We ran HSE06 on r²SCAN geometries on a Ga atom (bonded to 4 O; 3.86 Å from the defect) at an O vacancy (charge +2; the missing O was bonded to 2 In and 1 Ga; nearest metals In at 2.3 Å, Ga at 2.7 Å, In at 2.8 Å, Ga at 3.1 Å and Ga at 3.3 Å) in In-Ga-Zn oxide (amorphous, 1:4:1 metal atomic ratio) (remark: such values missed their lab check; a learned potential made the glass) and found that its quadrupole coupling C_Q of ⁷¹Ga is -14.8 MHz.
When a Ga atom (bonded to 4 O; 2.45 Å from the defect) at interstitial H (charge +1; as a hydroxyl; nearest metals Ga at 2.4 Å, Ga at 2.4 Å, Ga at 2.5 Å, Ga at 2.9 Å and Zn at 3.1 Å) in Ga-Zn-O in the amorphous phase (Ga:Zn at. ratio 5:1) is calculated with HSE06 on r²SCAN geometries (remark: such values missed their lab check; a learned potential made the glass), the quadrupole coupling C_Q of ⁷¹Ga is 14.6 MHz.
When a Ga atom (bonded to 4 O; 3.65 Å from the defect) at an O vacancy holding one H (charge +1; as H on metal; the missing O was bonded to 1 Ga and 3 Zn; nearest metals Ga at 1.8 Å, Zn at 2.3 Å, Zn at 2.4 Å, Zn at 2.5 Å and Zn at 3.6 Å) in Ga-Zn-O in the amorphous phase (Ga:Zn at. ratio 1:2) is calculated with HSE06 on r²SCAN geometries (remark: such values missed their lab check; a learned potential made the glass; the sign means little, as η is near 1), the quadrupole coupling C_Q of ⁷¹Ga is 18.5 MHz.
When a Ga atom (bonded to 4 O; 3.56 Å from the defect) at interstitial H (charge +1; as a hydroxyl; nearest metals Ga at 2.4 Å, Ga at 2.5 Å, Ga at 2.8 Å, Ga at 3.0 Å and Ga at 3.1 Å) in glassy Ga2O3 is calculated with DFT-r2SCAN (remark: such values missed their lab check; a learned potential made the glass; includes a lasting rearrangement of the glass), the quadrupole coupling C_Q of ⁷¹Ga is 21.8 MHz and the field-gradient asymmetry η is 0.46.